Simulation summary

| Compound | Space group | Case | Theory | Remark | Electron band mass [m_0] | measured |
|---|---|---|---|---|---|---|
| α-Si3N4 | P31c | - | GFN1-xTB (tight binding) | - | 0.88 | Si3N4 (amorphous): electron mass = 0.5 m_e (film, approximate value) |
| tetragonal Ba2TiSnO6 | #123 | (110) biaxial strain, ε = -2% | r²SCAN | doubtful | 1.70 | - |
| Al5P2As3 | Imm2 | - | PBEsol | doubtful | 0.33 | - |
| rhombohedral GeSi6C7 | #160 | uniaxial strain ∥ [11-20]: +0.5% | GFN1-xTB (tight binding) | doubtful | 0.52 | - |
| orthorhombic AlB3N4 | #25 | - | PBE+D3(BJ) | - | 0.69 | - |
| 1T-hafnium(IV) sulfide | #164 | +3% biaxial strain parallel to (0001), zero out-of-plane strain | PBE | - | 0.72 | - |
| monoclinic ScInN2 | #8 | - | BLYP | - | 0.18 | - |
| ScInAlN3 | Imm2 | - | PBEsol | - | 0.52 | - |